First-principles data

compound, system, functional, remark, result
"(Mg, Mo) co-doped monoclinic ZrO₂ (P21/c) with 3.12% Mg and 3.12% Mo on the cation sites", "zero stress, one Zr₃₀MgMoO₆₄ special quasirandom structure (SQS)", GGA-PBEsol, not checked against measurements, mean optical permittivity 5.41
gas-phase abstraction TS connecting the reactants MoCl₅ + CH₃ to the products MoCl₄ + CH₃Cl, on the triplet potential energy surface, ωB97X-D3(BJ), -, Mo-Cl distance (breaking bond) 2.39 Å; Mo-Cl Mayer bond order (breaking bond) 0.85; C-Cl distance (forming bond) 2.49 Å; C-Cl Mayer bond order (forming bond) 0.24
reaction [Ni(C₃H₄N₂)(H₂O)₅]²⁺ ⇌ [Ni(C₃H₄N₂)(OH)(H₂O)₄]⁺ + H⁺ in aqueous solution, "ligand, in any protonation state: pyrazole", PBE0-D3(BJ)/SMD//B3LYP-D4 with 12 explicit outer waters, the same calculation in ωB97M-V/SMD missed its lab check; the method's mean absolute error on like measurements is 2.2 log units, pKa at 25 °C 7.1
amorphous InGaZnO4 of low density (5.24 g/cm³), "In atom (bonded to 6 O; to 5 O without the defect; 3.13 Å from the defect) at interstitial H (charge -1; as a hydroxyl; nearest metals Ga at 2.5 Å, In at 2.6 Å, In at 2.8 Å, In at 2.8 Å and In at 3.1 Å)", r²SCAN, "such values missed their lab check, which had only other elements; a learned potential made the glass; metals trap two of the electrons, and in HSE06 such forms are almost never as stable as charge +1", quadrupole coupling C_Q of ¹¹⁵In 217 MHz; field-gradient asymmetry η 0.83